Calculated properties

According to PBEsol, the calcium aluminum boride Ca3Al8B12 [P4/mmm, #123] has a density of 2.52 g/cm³ and a states at Fermi level of 0.16 per eV per atom. At the PBEsol, Reuss's bound at 300 K level, Cu5ZnAl3 intermetallic [P-62m, #189] shows a Reuss bulk modulus at 300 K by PBEsol of 125 GPa. At the an independent-particle absorption spectrum (r2SCAN, shifted to G0W0's gap) level, As8O11 [P-1, #2] shows a birefringence at 230 nm of 0.083, a refractive index at 230 nm of 2.20 and a calculated height of the onset of absorption above the band gap of 0.11 eV. According to HSE06, Cd3O2Cl2 [P2_1/c, #14] has a calculated band gap of 2.71 eV. According to r2SCAN+rVV10, InAlSiO4 [Pnma] has a calculated least direct gap of 2.74 eV. According to HSE06, the neodymium titanium oxide Nd2Ti2O7 [I-42d, #122] (remark: 4f levels left out) has a calculated band gap of 4.55 eV. According to r2SCAN, Cu2Ga2Te3Se [C2, #5] has a calculated band gap of 0.64 eV. According to r2SCAN, the potassium mercury selenide K2Hg3Se [P-62m, #189] has a net moment of 0.00 μB/atom. At the PBEsol level, the lithium niobium rhodium telluride Li17Nb3Rh2Te8 [P4/nmm, #129] (wavelength: 633, thickness: 10) shows a mean absorption of a small sphere in water from 400 to 700 nm of 9.7 μm² per μm³, a mean absorption of a small sphere in water from 700 to 1350 nm of 8.2 μm² per μm³ and a mean ε2 of the transitions between bands from 800 to 2500 nm of 8.4. At the r2SCAN level, Ni4PdInP [P4/mmm] shows a volume of 12.8 Å³/atom. According to DD-r2SCANH with spin-orbit coupling, RbCu3Br2Cl2 [C2] has an excess of the least direct gap over the band gap by DD-r2SCANH of 0.51 eV. According to r2SCAN, the platinum zinc germanide Pt4Zn5Ge3 [P-42m, #111] has a density of 10.62 g/cm³, an energy above competing phases of 37 meV/atom, a cohesive energy of 3.87 eV/atom and a states at Fermi level of 0.38 per eV per atom. According to r2SCAN, the cesium palladium silicide CsPd2Si2 [I4/mmm, #139] has a density of 5.27 g/cm³, an energy above competing phases of 131 meV/atom, a cohesive energy of 3.99 eV/atom and a states at Fermi level of 0.42 per eV per atom. At the the Bethe-Salpeter equation (on r2SCAN's bands, from G0W0's gap) level, Li4CaN3H3 [Imm2, #44] shows a calculated photon energy of the first bright exciton (counted from G0W0's gap) of 3.84 eV. According to r2SCAN, TcAsS [P-1] has a volume of 18.6 Å³/atom. At the PBEsol, Reuss's bound at 300 K level, PmRu2CP [Cmcm] shows a Reuss bulk modulus at 300 K by PBEsol of 198 GPa. At the at 0 K, r2SCAN level, KNa2BiF6 [R3] shows a largest clamped Pockels coefficient r of 2.01 pm/V, a largest clamped n³r over the permittivity along the field of 1.02 pm/V and a clamped n³r in the best direction of 6.7 pm/V. At the r2SCAN+rVV10 level, PbReO4I [P3m1, #156] shows an energy of formation of -1.52 eV/atom. According to r2SCAN+rVV10, SrAc2S2F4 [I4/mmm, #139] has a density of 6.55 g/cm³, an energy above competing phases of 7 meV/atom and a cohesive energy of 5.94 eV/atom. According to r2SCAN, Ca4SnTe5 [I4/m] has a density of 4.66 g/cm³, an energy above competing phases of 16 meV/atom and a cohesive energy of 3.87 eV/atom. According to r2SCAN+rVV10, Li2SrNF [Cmcm] has a calculated band gap of 1.45 eV. At the r2SCAN level, the manganese zinc arsenide Mn2ZnAs2 [P2/m, #10] shows a hole mass in the heaviest direction of 5.14 mₑ, a holes' distance to the next band at their edge of 0.18 eV, an electrons' least distance to the next band, among the states near their edge of 0.00 eV and a holes' least distance to the next band, among the states near their edge of 0.02 eV. At the HSE06 level, KAuTe [Pmma] shows a calculated band gap of 2.13 eV. According to an independent-particle absorption spectrum (r2SCAN, shifted to HSE06's gap), rutile SnO2 [P4_2/mnm, #136] has a birefringence at 589 nm of 0.074, a refractive index at 589 nm of 1.98 and a calculated height of the onset of absorption above the band gap of 0.78 eV. In experiments on SnO2 (P42/mnm), the size of the birefringence is 0.097 (cassiterite (rutile), at 589 nm) and the refractive index is 1.997 (at 589 nm). At the LDA level, ordered Rb0.5K1.5S3 [Cm, #8] shows a depth of absorption at 30.4 nm by TDDFT of 73.3 nm, a depth of absorption at 58.4 nm by TDDFT of 12.8 nm, a reflectance at 30.4 nm by TDDFT of 0.50 %, a reflectance at 58.4 nm by TDDFT of 4.6 % and a depth of absorption at 30.4 nm over that at 58.4 nm of 5.7. At the r2SCAN, for the best-conducting or the mean polarisation level, Y2TiAl3 intermetallic [R-3m, #166] (remark: above a zero of ε1 at 0.11 eV that is too damped to count) shows an energy of the lowest plasmon for the best-conducting or the mean polarisation of 14.36 eV. According to r2SCAN+U, the chromium oxide Cr2O3 [R-3c, #167] has a density of 5.20 g/cm³ and an energy above competing phases of -171 meV/atom. As measured, Cr2O3 (R-3c) has a density of 5.21 g/cm³ (specific gravity). At the HSE06 level, the potassium niobium vanadium oxide K2NbVO6 [Amm2, #38] shows a calculated band gap of 3.55 eV. According to r2SCAN, OsIr7Al8 [Pm-3m] has a volume of 13.4 Å³/atom. According to RPBE, the cobalt aluminum germanide Co2AlGe2 [P-3m1, #164] (compare: mixture) has a volume in RPBE of 14.06 Å³ per atom and a formation energy in RPBE of -0.247 eV per atom. At the a learned potential, quasi-harmonic to first order, on a structure that the potential relaxed and DFT didn't level, MgPd6BBi [P42/mmc] shows a thermal expansion along c at 300 K by a learned potential of 15.2 10⁻⁶/K. According to r2SCAN+rVV10, SrAl2I8 [P2/c] has a calculated least direct gap of 3.50 eV.